At the PBE0-D3(BJ)//ωB97X-D3(BJ) level, the gas-phase dissociation PH2I → PHI + H (remark: not checked against measurements) shows a bond dissociation energy at 0 K of 3.12 eV.
At the PBEsol level, the band of the scissor of NH2 bonded to Si (9 modes per cell) on β-Si3N4(0001) surface terminated with 6.0 NH2 and 6.0 NH per nm² (1.5 nm² supercell) (remark: not checked against measurements) shows an infrared intensity (per cell, field normal to the surface) of 280 km/mol.